Simulation summary

According to HSE06, monoclinic Y₂AuP₂O (space group C2/m) has a calculated VBM–CBM gap of 0.00 eV.